Simulation summary

* short-circuited Ru(0001)/wurtzite Al0.67Sc0.33N(0001)/Ru(0001) capacitor, 8 cation planes thick, ordered alloy with zigzag chains of the rarer cation, hcp Ru strained to fit the film, abrupt single-domain model, with 1/3 N removed for each outermost cation at its top interface, polarized toward the top interface, at the interface that the polarization points away from: r2SCAN+rVV10 (remark: not checked against measurements) interfacial Al–Ru contact density (Al in the film, Ru in the electrode) 13.3 per nm², shortest Al(film)–Ru(electrode) distance 2.69 Å, ⟨d⟩ of Al(film)–Ru(electrode) contacts 2.91 Å